Calculated properties

| crystal | space group | case | functional | remark | surface formation energy [J/m^2] |
|---|---|---|---|---|---|
| tetragonal V2MoO6 (001) surface | P42/mnm | 16.5 Å slab | PBEsol+U | doubtful: it includes the strain energy of another functional's geometry | -0.69 |
| monoclinic SrRhBi (100) surface | P21/m | 10.9 Å slab | DFT-HSE06 | doubtful: it includes the strain energy of another functional's geometry | 0.49 |
| tetragonal Co2NiAl (100) surface | I-4m2 | 7.3 Å slab | DFT (LDA) | - | 2.77 |
| tetragonal Sc4ZrPd5 (110) surface | P4/mmm | 9.1 Å slab | PET-MAD-S 1.6 (machine-learned potential) | - | 1.32 |
| rhombohedral InAlO3 (11-20) surface | R3c | 10.3 Å slab | DFT-HSE06 | - | 1.39 |
| cubic MnNiSn (110) surface | F-43m | 8.2 Å slab | DFT-HSE06 | doubtful: it includes the strain energy of another functional's geometry | 1.16 |
| tetragonal AgBGeO4 (100) surface | I-4 | 4.9 Å slab | DFT-PBEsol | - | 0.46 |
| tetragonal PdTl2Br2Cl4 (100) surface | I4/mmm | 13.9 Å slab | PET-MAD-S 1.6 (machine-learned potential) | - | 0.12 |
| hexagonal Mg3Y3AuCu2 (10-10) surface | P-62m | 19.2 Å slab | HSE12 | doubtful: it includes the strain energy of another functional's geometry | 1.26 |
| rhombohedral chromium aluminum carbide (Cr2AlC) | R3m | (11-20) face, 8.4 Å slab | DFT (LDA) | doubtful: it includes the strain energy of another functional's geometry | 3.07 |
| ThCo2P2 | P4/nmm | (100) surface, 4.0 Å film | PET-OMat-S (machine-learned potential) | - | 1.31 |
| LiTlSe2 | I-42d | (110) surface, 4.2 Å film | DFT-r2SCAN | - | 0.30 |
| tetragonal Co2Pt3Cu (101) surface | P4/mmm | 5.2 Å slab | HSE12 | doubtful: it includes the strain energy of another functional's geometry | 1.92 |
| monoclinic TiNiAl6 (010) surface | C2/m | 3.9 Å slab | PET-OMat-S (machine-learned potential) | - | 1.31 |
| tetragonal Hf3ZrPd2 (110) surface | P4mm | 9.3 Å slab | PET-OMAD-S (machine-learned potential) | - | 1.80 |
| monoclinic Al5P2As2Sb (010) surface | Cm | 6.0 Å slab | DFT-HSE06 | - | 0.85 |
| hexagonal manganese selenide (MnSe) | P63mc | (10-10) face, 7.2 Å slab | DFT-r2SCAN | not the ground state | 0.44 |
| hexagonal Li2Ba2SbBi (11-20) surface | P-6m2 | 12.3 Å slab | DFT-HSE06 | - | 0.66 |
| tetragonal HfNi4P2 (001) surface | P42/mnm | 5.3 Å slab | DFT-r2SCAN | - | 2.16 |
| Cu2MnSiS4 | I-42m | (100) surface, 13.2 Å film | DFT-HSE06 | doubtful: it includes the strain energy of another functional's geometry | 1.13 |
| monoclinic Ga5NPAs3 (010) surface | Cm | 5.7 Å slab | DFT-HSE06 | - | 0.69 |
| Zr3Ag5 | P4/mmm | (110) surface, 9.4 Å film | EAM (force field) | - | 1.09 |
| cubic CaMgGa2 (110) surface | Fm-3m | 9.8 Å slab | PET-OMAD-S (machine-learned potential) | - | 0.58 |
| MgCd4Te5 | R3m | (11-20) surface, 9.2 Å film | r2SCAN+SOC | doubtful: it includes the strain energy of another functional's geometry | 0.28 |
| monoclinic Ca5MgS6 (010) surface | C2/m | 11.8 Å slab | DFT (LDA) | doubtful: it includes the strain energy of another functional's geometry | 1.06 |
| tetragonal CaAg2GeSi (100) surface | I4mm | 6.4 Å slab | DFT-PBEsol | - | 1.10 |
| tetragonal Co3GaAl2 (110) surface | P4/mmm | 6.0 Å slab | DFT-r2SCAN | doubtful: it includes the strain energy of another functional's geometry | 2.20 |
| tetragonal AuCuIn4 (101) surface | P4/mmm | 7.4 Å slab | r2SCAN+D4 | - | 0.83 |
| Hf2FeIn | P4/mmm | (110) surface, 8.6 Å film | DFT-PBEsol | - | 1.57 |
| Pd2AsSe | P21/c | (001) surface, 8.5 Å film | DFT-PBEsol | - | 0.94 |
| orthorhombic Cd2SSe (100) surface | Pmmn | 9.7 Å slab | HISS | doubtful: it includes the strain energy of another functional's geometry | 0.69 |
| monoclinic Fe2Pd8Al (100) surface | C2/m | 6.6 Å slab | PBEsol+SOC | doubtful: it includes the strain energy of another functional's geometry | 2.05 |